PBEsol ΔSCF on r²SCAN+rVV10 geometries predicts that an O atom (bonded to C, and to Ru of the surface) of intact adsorbed tBuCOOH on Ru(0001), with a quarter layer of O in hcp hollows (2×2) (coverage 0.99 per nm²) (remark: not checked against measurements) has a core-level O 1s binding-energy shift (relative to O bonded to C in gaseous tBuCOOH, after adding the adsorbate-free surface's work function) of -0.53 eV. r²SCAN predicts that a W atom occupying a Ga lattice site (W_Ga) in monoclinic GaAl₇N₈ (Cm) (ordered alloy) (remark: the spin is unsure) has a local magnetic moment on the W atom in charge state +1, within its PAW sphere of 1.56 μ_B and a local magnetic moment on the W atom in charge state -2, within its PAW sphere of 2.89 μ_B.